DFT results

cubic LuMg (110)/cubic Gd2O3 (110); r2SCAN+rVV10; shortest nearest-neighbour distance across the interface: 2.07 angstrom; interfacial dipole energy: 2.70 eV
orthorhombic VB (010)/TaN (11-20) [P-62m]; r2SCAN+rVV10; shortest nearest-neighbour distance across the interface: 2.07 angstrom
P2/c ScTaO4(11-1) on P3121 BiPO4(10-10); r2SCAN+rVV10; shortest nearest-neighbour distance across the interface: 2.04 angstrom
cubic ZrC (100)/hexagonal BaAgP (0001); r2SCAN+rVV10; shortest nearest-neighbour distance across the interface: 3.06 angstrom; interfacial dipole energy: 2.22 eV